First-principles data

We ran binary-encounter-Bethe (BEB) theory on G0W0 levels//ωB97X-D3(BJ) on gaseous Mo(CO)5(py) (name: pentacarbonyl(pyridine)molybdenum) (remark: not checked against measurements) and found that its peak total electron-impact ionisation cross-section is 35.0 Å² and its electron impact energy at maximum σ_ion is 81 eV. When gaseous TiF3(NH2) (name: amidotrifluorotitanium) is calculated with binary-encounter-Bethe (BEB) theory on G0W0 levels//ωB97X-D3(BJ) (remark: not checked against measurements), the peak total electron-impact ionisation cross-section is 9.38 Å² and the electron impact energy at maximum σ_ion is 104 eV. When gaseous SnMe2(tBu) (name: (tert-butyl)dimethyltin) is calculated with binary-encounter-Bethe (BEB) theory on G0W0 levels//ωB97X-D3(BJ) (remark: this method missed its lab check), the peak total electron-impact ionisation cross-section is 23.4 Å². We ran binary-encounter-Bethe (BEB) theory on G0W0 levels//ωB97X-D3(BJ) on gaseous SiMe3(dmae) (name: (2-dimethylaminoethoxy)trimethylsilane) (remark: this method missed its lab check) and found that its peak total electron-impact ionisation cross-section is 28.9 Å². We ran binary-encounter-Bethe (BEB) theory on Hartree-Fock orbitals with an ωB97M-V threshold on gaseous InMe3(SMe2) (name: (dimethyl sulfide)trimethylindium) (remark: this method missed its lab check) and found that its peak total electron-impact ionisation cross-section is 22.9 Å². When gaseous NbF5(C2H4) (name: (ethylene)pentafluoroniobium) is calculated with binary-encounter-Bethe (BEB) theory on G0W0 levels//ωB97X-D3(BJ) (remark: not checked against measurements), the peak total electron-impact ionisation cross-section is 14.7 Å² and the electron impact energy at maximum σ_ion is 102 eV. We ran binary-encounter-Bethe (BEB) theory on G0W0 levels//ωB97X-D3(BJ) on gaseous AlCl3(PMe3) (name: trichloro(trimethylphosphine)aluminium) (remark: this method missed its lab check) and found that its peak total electron-impact ionisation cross-section is 26.0 Å². When gaseous MoCl2Br3 (name: tribromodichloromolybdenum) is calculated with binary-encounter-Bethe (BEB) theory on G0W0 levels//ωB97X-D3(BJ) (remark: not checked against measurements), the peak total electron-impact ionisation cross-section is 24.8 Å² and the electron impact energy at maximum σ_ion is 64 eV. We ran binary-encounter-Bethe (BEB) theory on G0W0 levels//ωB97X-D3(BJ) on gaseous IrCp(C2H4)(CO) (name: carbonyl(cyclopentadienyl)(ethylene)iridium) (remark: not checked against measurements) and found that its peak total electron-impact ionisation cross-section is 28.2 Å² and its electron impact energy at maximum σ_ion is 73 eV. When gaseous SiCl2(NMe2)2 (name: dichlorobis(dimethylamino)silane) is calculated with binary-encounter-Bethe (BEB) theory on Hartree-Fock orbitals with an ωB97M-V threshold (remark: this method missed its lab check), the peak total electron-impact ionisation cross-section is 23.9 Å². When gaseous TiOCl (name: chlorooxotitanium) is calculated with binary-encounter-Bethe (BEB) theory on G0W0 levels//ωB97X-D3(BJ) (remark: not checked against measurements), the peak total electron-impact ionisation cross-section is 9.21 Å² and the electron impact energy at maximum σ_ion is 77 eV. We ran binary-encounter-Bethe (BEB) theory on G0W0 levels//ωB97X-D3(BJ) on gaseous Ga(vinyl)3 (name: trivinylgallium) (remark: this method missed its lab check) and found that its peak total electron-impact ionisation cross-section is 18.9 Å².